First-principles data

With r2SCAN ΔSCF on r2SCAN+rVV10 geometries, we obtain for a surface Pt atom (bonded to 9 Pt, and to C of the adsorbate; 0.2 Å above the adsorbate-free surface's top heavy atom; one of 3 alike) beside the adsorbed product of the step Ru(dmbd)(CO)3 → C9H9O3Ru* + H* (Ru(dmbd)(CO)3 dissociates at a C-H bond of one of the diene's methyls; dmbd = 2,3-dimethylbutadiene) on clean (111) surface of platinum (θ = 0.94 nm⁻²) (remark: its lab check passed, but had no case like this; the program warned about the relaxation's electronic state; the product may have lower forms) a core-level Pt 4f7/2 binding energy (from the Fermi level, calibrated to one measured line) of 71.61 eV, a core-level Pt 4f7/2 binding-energy shift (relative to the substrate's own line) of 0.55 eV, an initial-state part of the Pt 4f7/2 shift (relative to the substrate's own line) of 0.16 eV and a final-state (screening) part of the Pt 4f7/2 shift (relative to the substrate's own line) of 0.39 eV.
Calculations on a Pt atom (in C9H15Pt; bonded to 8 C) of the adsorbed product of the step Pt(MeCp)Me3 → C9H15Pt* + H* (Pt(MeCp)Me3 dissociates at a C-H bond of the ring's methyl) on p(2×2)-O/Ir(111) (0.25 ML, fcc hollow) (θ = 0.98 nm⁻²) with r2SCAN ΔSCF on r2SCAN+rVV10 geometries (remark: its lab check passed, but had no case like this; its calibration, in a metal, may not carry over; the product may have lower forms; less sure for a transition metal in a compound) yield a core-level Pt 4f7/2 binding energy (from the Fermi level, calibrated to one measured line) of 73.39 eV.